Re_6/Gr (lowest form found, unreacted with the surface) was studied in r2SCAN+rVV10 (remark: this method missed its lab check), where its binding energy per atom against isolated adatoms (positive if bound) equals 4.17 eV, its energy to detach one atom as an isolated adatom equals 6.26 eV, its energy per atom relative to the bulk metal equals 3.58 eV, its binding energy per atom against free atoms (positive if bound) equals 4.38 eV, its energy to split into adsorbed clusters of 4 and 2 atoms equals 6.97 eV and its energy to split into adsorbed clusters of 3 and 3 atoms equals 7.85 eV.
Within r2SCAN+rVV10, the Ru_n cluster (n = 6) adsorbed on a 1T-phase HfS2 monolayer (lowest form found, unreacted with the surface) (remark: this method missed its lab check; a larger cell may hold a lower, longer shape; rests on an intact structure that is metastable against reacting with the surface; the flat form isn't level) is found to have a binding energy per atom against isolated adatoms (positive if bound) of -0.01 eV, an energy to detach one atom as an isolated adatom of -0.46 eV, an energy per atom relative to the bulk metal of 2.14 eV, a binding energy per atom against free atoms (positive if bound) of 4.53 eV and an energy to split into adsorbed clusters of 3 and 3 atoms of -0.86 eV.
Within r2SCAN+rVV10, a 2-atom Al cluster on Cu(100) (lowest form found, unreacted with the surface) (remark: this method missed its lab check) is found to have a binding energy per atom against isolated adatoms (positive if bound) of 0.07 eV, an energy to detach one atom as an isolated adatom of 0.15 eV, an energy per atom relative to the bulk metal of -0.12 eV and a binding energy per atom against free atoms (positive if bound) of 3.86 eV.
adsorbed Cu cluster of size n = 3 on Ru(0001) (lowest form found, unreacted with the surface) was studied in DFT (PBEsol) (remark: the same calculation in r2SCAN+rVV10 missed its lab check), where its binding energy per atom against isolated adatoms (positive if bound) equals 0.21 eV, its energy to detach one atom as an isolated adatom equals 0.42 eV, its energy per atom relative to the bulk metal equals 0.25 eV and its binding energy per atom against free atoms (positive if bound) equals 3.83 eV.
Within r2SCAN+rVV10, Ta3 cluster adsorbed on Si(111) with 1 ML H (H to top Si atom ratio of 1:1) (lowest form found, including any reaction with the surface) (remark: this method missed its lab check; it reacts with the surface, and a lower structure may well be missing) is found to have a binding energy per atom against isolated adatoms (positive if bound) of 1.47 eV, an energy per atom relative to the bulk metal of 2.10 eV and a binding energy per atom against free atoms (positive if bound) of 6.21 eV.
Within rev-vdW-DF2, an adsorbed nickel cluster of 3 atoms on clean monoclinic HfO2(-111) (lowest form found, unreacted with the surface) (remark: the same calculation in r2SCAN+rVV10 missed its lab check; rests on an intact structure that is metastable against reacting with the surface) is found to have a binding energy per atom against isolated adatoms (positive if bound) of 1.08 eV and an energy to detach one atom as an isolated adatom of 1.51 eV.
Within HSE06+D3(BJ)//r2SCAN+rVV10, a 2-atom Cu cluster on bare bixbyite In2O3(111) (lowest form found, unreacted with the surface) (remark: the same calculation in r2SCAN+rVV10 missed its lab check; rests on an intact structure that is metastable against reacting with the surface) is found to have a binding energy per atom against isolated adatoms (positive if bound) of -0.04 eV, an energy to detach one atom as an isolated adatom of -0.07 eV and a binding energy per atom against free atoms (positive if bound) of 2.27 eV.
a 2-atom Cu cluster on the bare, p(2×2)-reconstructed Ge(100) surface with buckled dimers (lowest form found, unreacted with the surface) was studied in r2SCAN+rVV10 (remark: this method missed its lab check; an atom lies within the surface), where its binding energy per atom against isolated adatoms (positive if bound) equals 0.39 eV, its energy to detach one atom as an isolated adatom equals 0.79 eV, its energy per atom relative to the bulk metal equals 0.70 eV and its binding energy per atom against free atoms (positive if bound) equals 3.43 eV.
Within r2SCAN+rVV10, the TiN(100)-supported Mn_5 cluster (bare support) (lowest form found, unreacted with the surface) (remark: this method missed its lab check) is found to have a binding energy per atom against isolated adatoms (positive if bound) of 0.94 eV, an energy to detach one atom as an isolated adatom of 1.29 eV, a binding energy per atom against free atoms (positive if bound) of 2.55 eV and an energy to split into adsorbed clusters of 3 and 2 atoms of 2.03 eV.
a 2-atom Pd cluster on bare tetragonal W2N(001), of the β-Mo2N type (lowest form found, unreacted with the surface) was studied in DFT (PBEsol) (remark: the same calculation in r2SCAN+rVV10 missed its lab check; rests on an intact structure that is metastable against reacting with the surface; the flat form may be barely stable, or a saddle; the surface is metastable, as it has a lower form), where its binding energy per atom against isolated adatoms (positive if bound) equals -0.68 eV, its energy to detach one atom as an isolated adatom equals -1.36 eV, its energy per atom relative to the bulk metal equals 0.28 eV and its binding energy per atom against free atoms (positive if bound) equals 4.16 eV.
Within r2SCAN+rVV10, a 3-atom Pt cluster on single-layer hexagonal BN (lowest form found, unreacted with the surface) (remark: this method missed its lab check) is found to have a binding energy per atom against isolated adatoms (positive if bound) of 1.44 eV, an energy to detach one atom as an isolated adatom of 2.70 eV, an energy per atom relative to the bulk metal of 2.97 eV and a binding energy per atom against free atoms (positive if bound) of 3.14 eV.
Within DFT (PBEsol), the AlN(10-10)-supported Rh_2 cluster (bare support) (lowest form found, unreacted with the surface) (remark: the same calculation in r2SCAN+rVV10 missed its lab check) is found to have a binding energy per atom against isolated adatoms (positive if bound) of 0.55 eV, an energy to detach one atom as an isolated adatom of 1.10 eV, an energy per atom relative to the bulk metal of 2.04 eV and a binding energy per atom against free atoms (positive if bound) of 4.63 eV.